DFT results

Within TM, monoclinic As3 Cd4 Cs2 K2 P1 (Cm, No. 8) (remark: doubtful: it includes the strain energy of another functional's geometry) is found to have a mixing enthalpy with respect to P-3m1 CsKCd2P2 and P-3m1 CsKCd2As2 of 1.914 meV atom⁻¹.